compound  space group  method  remark  highest zone-center phonon frequency [cm⁻¹]  experiment
rock-salt PbSe  #225  DFT (PBEsol)  without LO-TO splitting  52  zone-centre TO phonon 44 cm⁻¹ (300 K)